Calculated properties

A pair made of a Si atom occupying a Zn lattice site and the H interstitial in ZnO (spin magnetic moments of 1 and 0 μB in charge states +2 and +1, respectively) was studied in hybrid DFT (HSE06) (remark: one charge is never the lowest (negative U); the pair isn't bound at some charges; such energies were too low in their lab check), where its vertical optical emission energy, conduction band to defect, charge +2 before capture equals 0.20 eV and its vertical optical transition energy for hole ionization at q = +2 equals 2.34 eV. Ga on Si's site next to In on Si's site in diamond cubic Si in Fd-3m (net spin 0 μB at charge 0 and 1 μB at charge -1) was studied in DFT (r2SCAN) (remark: such energies were too low in their lab check), where its vertical optical emission energy, conduction band to defect, charge 0 before capture equals 0.19 eV, its E_opt (vertical), electron photoionization to the conduction band from charge -1 equals 0.50 eV, its Eem for hole capture at q = -1 (vertical, if radiative) equals 0.28 eV and its vertical optical transition energy for hole ionization at q = 0 equals 0.58 eV.